DFT results

r²SCAN+SOC gives conduction-band electrons in TbH2Br in R-3m, no. 166 a Seebeck coefficient at 600 K (doping 1e+18 per cm³) of -738 μV/K, a Seebeck coefficient at 600 K (doping 1e+19 per cm³) of -540 μV/K, a Seebeck coefficient at 600 K (doping 1e+20 per cm³) of -345 μV/K and a Seebeck coefficient at 600 K (doping 1e+21 per cm³) of -166 μV/K.
HSE06+SOC predicts that electrons in rutile SnO2 in P42/mnm has a Seebeck coefficient at 600 K (doping 1e+18 per cm³) of -395 μV/K, a Seebeck coefficient at 600 K (doping 1e+19 per cm³) of -206 μV/K and a Seebeck coefficient at 600 K (doping 1e+20 per cm³) of -66 μV/K.
HSE06+SOC gives holes in BiInS3 in P21/m a Seebeck coefficient at 600 K (doping 1e+18 per cm³) of 723 μV/K, a Seebeck coefficient at 600 K (doping 1e+19 per cm³) of 525 μV/K, a Seebeck coefficient at 600 K (doping 1e+20 per cm³) of 327 μV/K and a Seebeck coefficient at 600 K (doping 1e+21 per cm³) of 133 μV/K.
r²SCAN+SOC predicts that hole carriers in In2SiS3 in P-1, no. 2 has a Seebeck coefficient at 600 K (doping 1e+18 per cm³) of 644 μV/K, a Seebeck coefficient at 600 K (doping 1e+19 per cm³) of 447 μV/K, a Seebeck coefficient at 600 K (doping 1e+20 per cm³) of 254 μV/K and a Seebeck coefficient at 600 K (doping 1e+21 per cm³) of 89 μV/K.
r²SCAN+SOC predicts that conduction-band electrons in K3AuGe4 in Pmmn, no. 59 (remark: The undoped crystal's own electrons and holes change the coefficient by 10 μV/K or more up to 10¹⁹ per cm³ at 900 K, and the second set's often at heavier doping and lower temperature too. Those values hang on the gap, and on giving electrons and holes the same relaxation time. r2SCAN usually makes a gap too narrow. HSE06 gives these bands a gap of 1.13 eV) has a Seebeck coefficient at 600 K (doping 1e+18 per cm³) of -612 μV/K, a Seebeck coefficient at 600 K (doping 1e+19 per cm³) of -416 μV/K, a Seebeck coefficient at 600 K (doping 1e+20 per cm³) of -228 μV/K and a Seebeck coefficient at 600 K (doping 1e+21 per cm³) of -71 μV/K.
HSE predicts that electrons in DyAsO4 in I41/amd has a Seebeck coefficient at 600 K (doping 1e+18 per cm³) of -480 μV/K, a Seebeck coefficient at 600 K (doping 1e+19 per cm³) of -285 μV/K and a Seebeck coefficient at 600 K (doping 1e+20 per cm³) of -115 μV/K.
r²SCAN+SOC gives hole carriers in AlF3 (aluminum fluoride) in Im-3, no. 204 (remark: The holes are so heavy that they may hop rather than move in bands, which the calculation assumes) a Seebeck coefficient at 600 K (doping 1e+18 per cm³) of 878 μV/K, a Seebeck coefficient at 600 K (doping 1e+19 per cm³) of 680 μV/K, a Seebeck coefficient at 600 K (doping 1e+20 per cm³) of 482 μV/K and a Seebeck coefficient at 600 K (doping 1e+21 per cm³) of 283 μV/K.
r²SCAN+SOC gives conduction-band electrons in Ca2Zr7O16 in R-3, no. 148 a Seebeck coefficient at 600 K (doping 1e+18 per cm³) of -766 μV/K, a Seebeck coefficient at 600 K (doping 1e+19 per cm³) of -568 μV/K, a Seebeck coefficient at 600 K (doping 1e+20 per cm³) of -369 μV/K and a Seebeck coefficient at 600 K (doping 1e+21 per cm³) of -166 μV/K.
r²SCAN+SOC predicts that hole carriers in CdZnTeSe in Cc, no. 9 has a Seebeck coefficient at 600 K (doping 1e+18 per cm³) of 564 μV/K, a Seebeck coefficient at 600 K (doping 1e+19 per cm³) of 369 μV/K, a Seebeck coefficient at 600 K (doping 1e+20 per cm³) of 196 μV/K and a Seebeck coefficient at 600 K (doping 1e+21 per cm³) of 74 μV/K.
r²SCAN+SOC predicts that conduction-band electrons in Cs2Te (cesium telluride) in Pnma, no. 62 has a Seebeck coefficient at 600 K (doping 1e+18 per cm³) of -439 μV/K, a Seebeck coefficient at 600 K (doping 1e+19 per cm³) of -246 μV/K and a Seebeck coefficient at 600 K (doping 1e+20 per cm³) of -100 μV/K.
r²SCAN+SOC gives holes in Ag2B2Se3S in C2 a Seebeck coefficient at 600 K (doping 1e+18 per cm³) of 742 μV/K, a Seebeck coefficient at 600 K (doping 1e+19 per cm³) of 544 μV/K, a Seebeck coefficient at 600 K (doping 1e+20 per cm³) of 349 μV/K and a Seebeck coefficient at 600 K (doping 1e+21 per cm³) of 170 μV/K.
HSE06+SOC predicts that conduction-band electrons in CsNaTe in P4/nmm, no. 129 has a Seebeck coefficient at 600 K (doping 1e+18 per cm³) of -396 μV/K, a Seebeck coefficient at 600 K (doping 1e+19 per cm³) of -204 μV/K and a Seebeck coefficient at 600 K (doping 1e+20 per cm³) of -72 μV/K.